DFT results

Crystal & Symmetry & Method & States at the Fermi level [per eV per atom] \\
\hline
RhMg$_{4}$Ca & Pmma & r²SCAN & 0.54 \\
Rh$_{5}$Hf$_{3}$ & Pbam & r²SCAN & 0.39 \\
Ga$_{2}$CrNb$_{3}$C$_{2}$ & P3m1 & r²SCAN & 0.40 \\
AuAg$_{3}$Sr$_{6}$ & P2$_{1}$/m & r²SCAN & 0.75 \\
DyNi12B6 & R-3m & r²SCAN & 0.47 \\
AgPt$_{12}$Mn$_{3}$ & P4/mmm & r²SCAN & 0.78 \\
CoZrHfAs & P2$_{1}$/m & r²SCAN & 0.57 \\
ZnPdTi & Ama2 & r²SCAN & 0.42 \\
Mg$_{4}$ScCa & C2/m & r²SCAN & 0.59 \\
Au$_{2}$Pd$_{3}$Mg & P-62m & r²SCAN & 0.36 \\
Ni & P6$_{3}$/mmc & r²SCAN & 1.30 \\
Ga$_{5}$Rh$_{6}$Ta & Cmmm & r²SCAN & 0.31 \\
MgHf5Co6 & Immm & r²SCAN & 0.32 \\
AlCo$_{2}$Y$_{2}$ & Immm & r²SCAN & 0.42 \\
Ga$_{2}$ZrSc & Amm2 & r²SCAN & 0.69 \\
K3La2PaSe6 & C2/m & r2SCAN+rVV10 & 0.48 \\
Ga$_{5}$Co$_{2}$Zr$_{4}$ & P2/m & r²SCAN & 0.45 \\
Ag$_{3}$PdCa & P2$_{1}$/m & r²SCAN & 0.31 \\
Ac$_{2}$BaK$_{3}$O$_{6}$ & C2/m & r²SCAN & 0.56 \\
Au$_{2}$Pd$_{3}$Zr$_{2}$ & C2/m & r²SCAN & 0.38 \\
Ca3NiSb3 & C2/m & r2SCAN+rVV10 & 0.38 \\
AuLaH & P4/nmm & r²SCAN & 0.50 \\
Hf6PtZn5 & Immm & r²SCAN & 0.67 \\
V10Ge6N & P-31m & r²SCAN & 0.68 \\